Simulation summary

YSc2AlN4 (space group Cmmm), +2.4% biaxial strain parallel to (010); r²SCAN; elastic strain energy 12.52 meV/atom; average in-plane stress (tensile positive) 7.010 GPa
AuCoP (space group P4/nmm); SOGGA; V/N 13.3 Å3/atom